First-principles data

With GGA-PBE, we obtain for the (100) surface of Ga3AsSb2 [Imm2] (4.3 Å film) an electron affinity of 3.88 eV.
With HSE06, we obtain for a nanosheet of BiSbTe$_{3}$ [R3m, rhombohedral] (layer count 3) a calculated band gap of 0.56 eV.